Computed values

* GaInPAs (space group R3m, #160), P-site S (S_P), site fraction 1/7: r2SCAN (remark: doubtful) energy of substitution 0.27 eV
* SiGe (space group P1), neutral Ge vacancy (site 1 of 6), 24-atom cell: PBE (remark: doubtful: the cell, or its vacuum, may be too small for this result) mean outward NN displacement Δr around the defect 0.189 Å, maximum displacement of a host atom from its unrelaxed position 0.862 Å